compound  symmetry  case  functional  remark  result  expt.
BaPtPdIn2  P4/nmm  neutral In vacancy (4-fold site), 30-atom cell  r²SCAN  -  average displacement of first-nearest-neighbor atoms away from the defect site 0.141 Å; maximum atomic displacement in the host lattice 0.149 Å  -
rhombohedral In1 La3 O1  R-3m, rhombohedral  thallium substitutional on indium (Tl_In), 1 in 7  r²SCAN  -  D(E) averaged from about 0.4 eV below to about 0.4 eV above EF 0.680 states/eV per atom  -
Au9Ga2Bi  P6/mmm  Zn substituting for Ga, 1 in 6  GGA-PBEsol  -  substitutional energy 0.02 eV  -
CaLa2Ag3Au3  P-62m  -  PET-OMat-S (machine-learned potential)  -  shear modulus (VRH average) 11.66 GPa; Hill-averaged Young's modulus 32.73 GPa; highest Γ-point phonon frequency of the simulation cell 155.3 cm^-1; excess enthalpy over a mechanical mixture of P6/mmm CaLa2Ag6 and P6/mmm CaLa2Au6 -22.08 meV per atom; Poisson's ratio (Voigt–Reuss–Hill average) 0.403; polycrystalline P-wave velocity 2.787 km s⁻¹  -
orthorhombic La2CoO4  Cmce  S substituting for O (6-fold site), 1 in 16  r²SCAN  doubtful: two programs disagree under PBEsol  substitutional energy 3.77 eV  -
orthorhombic Ag4 Al1 Au1  Cmmm, orthorhombic  (010) slab, 6.3 Å film  HSE06  doubtful: the k-mesh, or the interpolation on it, may be too coarse  D(E) averaged from about 0.2 eV below to about 0.2 eV above EF 0.334 states/eV per atom  -
rhombohedral MnS2 (manganese disulphide)  R-3m, rhombohedral  -  OFR2  -  maximum local spin moment 2.986 μB  MnS2 (pyrite, Pa-3): ordered moment 5 μB (for Mn)
CdIn2O4  I41/amd  Na substituting for Cd, 1 in 4  r²SCAN  -  computed maximum bandgap in the neighbourhood of the Fermi energy 1.750 eV; computed E_LUMO − E_HOMO 0.000 eV  -
orthorhombic Mo1 Pt2 Si3  Pmc2_1, orthorhombic  silver substitutional on platinum (Ag_Pt) (10-fold site), 1 in 8  PET-MAD-S 1.6 (machine-learned potential)  -  substitutional energy 2.10 eV  -
Hf2ZrS3Se3  P31m  sheet, 2 layers  mTASK  -  conduction-band effective mass 0.45 m_0  -
ScVO3  Pnma  (001) surface, 5.0 Å film  r²SCAN+rVV10  -  electron affinity (EA) 3.60 eV  -
monoclinic Mn1 Pd5  C2/m, monoclinic  -  r²SCAN+rVV10  not the ground state  D(E) averaged from about 0.4 eV below to about 0.4 eV above EF 0.984 states/eV per atom; spin polarization around the Fermi energy -5.48 %; maximum local spin moment 4.299 μB  -
monoclinic Cd2 Mg1 S3 Te1 Zn1  Cm, monoclinic  -  HSE03  -  computed band gap Eg 1.84 eV  -
orthorhombic Bi2 S2 Se1  Immm, orthorhombic  -  LDA  doubtful  conduction-band effective mass 0.15 m_0  -
L12 Fe3Al  Pm-3m  -  PBEsol+DMFT  -  largest paramagnetic-state d-shell local moment at long times 1.682 μB; highest instantaneous on-site magnetic moment of the d electrons 2.269 μB; quasiparticle mass enhancement 4.282  -
monoclinic Hf2 S2 Se4 V1  C2/m, monoclinic  -  LDA  -  magnetic moment per atom 0.12 μB/atom  -